PET-OMat-S (machine-learned potential) gives Sn$_{2}$Cd$_{3}$SSe$_{4}$ (space group Imm2) a lowest optical phonon at the zone centre (negative if imaginary) of 18.60 cm⁻¹.
DFT (PBEsol) predicts that In$_{4}$Al$_{3}$P$_{6}$Sb (space group Cm) (shear strain of +3% between the [001] and [010] directions) has a lowest optical phonon at the zone centre (negative if imaginary) of 50.56 cm⁻¹.
PET-MAD-S 1.6 (machine-learned potential) gives PdAu (space group C2/m) a lowest optical phonon at the zone centre (negative if imaginary) of 75.09 cm⁻¹.
SevenNet-l3i5 (machine-learned potential) predicts that Co$_{3}$Al (space group Fm$\bar{3}$m) has a lowest optical phonon at the zone centre (negative if imaginary) of 183.7 cm⁻¹.
DFT (PBEsol) gives Ta$_{2}$AlC MAX phase (space group P6$_{3}$/mmc) (+2.4% (10$\bar{1}$0) biaxial strain) a lowest optical phonon at the zone centre (negative if imaginary) of 58.67 cm⁻¹.
HSE06 hybrid DFT predicts that trigonal BaNbBiO6 (space group #149) has a lowest optical phonon at the zone centre (negative if imaginary) of 54.09 cm⁻¹.
PET-OMat-S (machine-learned potential) gives In$_{4}$GaPAs$_{4}$ (space group Imm2) a lowest optical phonon at the zone centre (negative if imaginary) of 44.55 cm⁻¹.
r2SCAN meta-GGA gives orthorhombic Cu2ZnTiS2Se2 (space group Fmm2, #42) a lowest optical phonon at the zone centre (negative if imaginary) of 67.38 cm⁻¹.
optPBE-vdW gives GaCl$_{2}$I (space group C2/m) (external pressure of 3 GPa) a lowest optical phonon at the zone centre (negative if imaginary) of 17.89 cm⁻¹.
r2SCAN+D3(BJ) predicts that ZrS$_{2}$Br$_{2}$ (space group C2/m) has a lowest optical phonon at the zone centre (negative if imaginary) of 63.13 cm⁻¹.
SevenNet-0 (machine-learned potential) gives Ti$_{2}$GeO (space group R$\bar{3}$m) a lowest optical phonon at the zone centre (negative if imaginary) of 104.0 cm⁻¹.
HSE06 hybrid DFT gives Ti$_{2}$HfC$_{3}$ (space group Immm) a lowest optical phonon at the zone centre (negative if imaginary) of 209.8 cm⁻¹.